Calculated properties

Formula & Case & Theory & Remark & Result \\
\hline
amorphous Ga-Zn-O with Ga:Zn = 1:1 & Ga atom (bonded to 5 O; 3.89 Å from the defect) at an O vacancy holding two H (charge 0; as two H on metals; the missing O was bonded to 2 Ga and 1 Zn; nearest metals Ga at 1.8 Å, Ga at 1.9 Å, Zn at 2.4 Å, Zn at 2.6 Å and Ga at 3.4 Å) & HSE06 on r²SCAN geometries & such values missed their lab check; a learned potential made the glass; includes a lasting rearrangement of the glass & ⁷¹Ga quadrupolar coupling constant C_Q -25.9 MHz \\
amorphous Ga-Zn oxide (Ga:Zn = 5:1) & Ga atom (bonded to 5 O; 2.10 Å from the defect) at an O vacancy (charge 0; the missing O was bonded to 3 Ga; nearest metals Ga at 1.6 Å, Ga at 1.7 Å, Ga at 2.1 Å, Zn at 2.8 Å and Ga at 3.0 Å) & DFT (r2SCAN) & such values missed their lab check; a learned potential made the glass & ⁷¹Ga quadrupolar coupling constant C_Q 9.6 MHz; electric-field-gradient (EFG) asymmetry η 0.49 \\
amorphous In-Ga-O with In:Ga = 1:2 & Ga atom (bonded to 5 O; 2.89 Å from the defect) at interstitial H (charge +1; as a hydroxyl; nearest metals Ga at 2.5 Å, Ga at 2.6 Å, Ga at 2.8 Å, Ga at 2.9 Å and In at 3.1 Å) & LAK on r²SCAN geometries & such values missed their lab check; a learned potential made the glass; includes a lasting rearrangement of the glass & ⁷¹Ga quadrupolar coupling constant C_Q 11.2 MHz \\
amorphous InGaZnO$_4$ cooled from the melt at 3 K/ps & Ga atom (bonded to 4 O; 3.95 Å from the defect) at an O vacancy (charge +2; the missing O was bonded to 1 Ga and 2 Zn; nearest metals Zn at 2.2 Å, Ga at 2.7 Å, Zn at 2.8 Å, Zn at 3.0 Å and Ga at 3.5 Å) & HSE06 on r²SCAN geometries & such values missed their lab check; a learned potential made the glass; includes a lasting rearrangement of the glass & ⁷¹Ga quadrupolar coupling constant C_Q 15.0 MHz \\